Calculated properties

Q: What does PBEsol at r²SCAN's lattice give for P on Al's site in wurtzite AlN in P63mc (charge -2, Cs symmetry, atom: the defect's P, with 2 N and 2 Al as neighbours)?
A: The Einstein frequency along the stiffest axis (all other atoms fixed) is 385 1/cm.

Task: estimate the optB86b-vdW on r²SCAN geometries result for Si on N's site in V2N in P-31m (the lowest of the inequivalent sites) (remark: not checked against measurements).
Answer: heat of solution of silicon (references: bulk Si, N2) 5.65 eV

Q: What does PBE0-D3(BJ)//ωB97X-D3(BJ) give for the gas-phase protolysis TaH3Cp2 + N2H4 → TaH2(NH2NH)Cp2 + H2 (remark: the same calculation in ωB97M-V missed its lab check on activation energies; part of the path wasn't followed, so the barrier may be higher)?
A: The activation enthalpy ΔH‡ at 298 K for the singlet pathway from isolated reactants is 183.8 kJ/mol.

Q: What does PBEsol ΔSCF on r²SCAN+rVV10 geometries give for a surface Cu atom (bonded to 9 Cu, and to O of the adsorbate; 0.1 Å above the adsorbate-free surface's top heavy atom; one of 2 alike) beside reacted WO2Cl2 (split into ClO2W (on Cu) and Cl (on Cu)) on bare (111)-oriented copper surface (coverage = 1.14/nm2) (remark: its lab check passed, but had no case like this; other products may be lower)?
A: The Cu 2p3/2 core-level binding energy relative to EF (calibrated against one experimental peak) is 932.66 eV and the ΔBE(Cu 2p3/2) vs. the substrate peak is -0.15 eV.